Computed values

Within r²SCAN, seligmannite PbCuAsS3 is found to have a band centre from the valence band top (filled shells, As 4s) of -10.99 eV, an electrons per atom (filled shells, As 4p) of 2.8, an electrons per atom (filled shells, S 3p) of 4.6 and a band centre from the valence band top (filled shells, S 3p) of -3.55 eV.

Within r2SCAN+rVV10 shifted to the HSE06 gap, triclinic C38H34N6 in P-1 is found to have a theoretical onset above band gap of 0.02 eV, an onset of direct absorption at 10 per μm of 2.04 eV and an efficiency of an ideal solar cell 0.5 μm thick by direct absorption of 20.6 %.

BaZnIn4 in Cmcm was studied in r²SCAN, where its electrons per atom (filled shells, Ba 5p) equals 5.9, its band centre from the Fermi level (filled shells, Ba 5p) equals -13.86 eV, its electrons per atom (filled shells, Zn 3d) equals 10, its band centre from the Fermi level (filled shells, Zn 3d) equals -7.78 eV, its electrons per atom (filled shells, In 5s) equals 1.4 and its band centre from the Fermi level (filled shells, In 5s) equals -5.08 eV.

monoclinic Ra2Cu(OH)6 in P21/c was studied in r²SCAN, where its magnetisation equals 0.067 T.

Within r2SCAN+rVV10, tetragonal Cs4TlI5 in I4 is found to have a mean electron effective mass of 0.63 electron masses.

rhombohedral TlVF2 in R-3m was studied in r2SCAN+U+rVV10, where its states at the Fermi level per eV per atom of its element (Tl 6s) equals 0.083, its states at the Fermi level per eV per atom of its element (Tl 6p) equals 0.65, its states at the Fermi level per eV per atom of its element (V 3d) equals 0.015 and its states at the Fermi level per eV per atom of its element (F 2p) equals 0.007.

trigonal Eu2TlIn3 in P3m1 was studied in r²SCAN, where its mean Bader charge (Eu) equals 1.21 e, its mean Bader charge (Tl) equals -0.84 e and its mean Bader charge (In) equals -0.53 e.

hexagonal Sc4C2BiSb in P-6m2 was studied in r²SCAN, where its states at the Fermi level per eV per atom of its element (Sc 3d) equals 0.38, its states at the Fermi level per eV per atom of its element (C 2p) equals 0.014, its states at the Fermi level per eV per atom of its element (Bi 6s) equals 0.012, its states at the Fermi level per eV per atom of its element (Bi 6p) equals 0.25, its states at the Fermi level per eV per atom of its element (Sb 5s) equals 0.010 and its states at the Fermi level per eV per atom of its element (Sb 5p) equals 0.25.

Within r²SCAN, hexagonal Ti6Sn2S in P-62m is found to have an electrons per atom (filled shells, S 3p) of 4.4 and a band centre from the Fermi level (filled shells, S 3p) of -6.48 eV.

monoclinic CoIr6Zn in C2/m was studied in r²SCAN, where its net magnetic moment equals 0.00 μB per atom.

Within HSE06, triclinic Y3SbO7 in P-1 is found to have a theoretical least direct gap of 5.11 eV, a theoretical band gap with spin-orbit coupling of 5.06 eV and a theoretical least direct gap with spin-orbit coupling of 5.11 eV.

Within r2SCAN+rVV10, orthorhombic Ag3TcCl8 in C222 is found to have a states at the Fermi level per eV per atom of its element (Ag 4d) of 0.77, a states at the Fermi level per eV per atom of its element (Tc 4d) of 0.28 and a states at the Fermi level per eV per atom of its element (Cl 3p) of 0.38.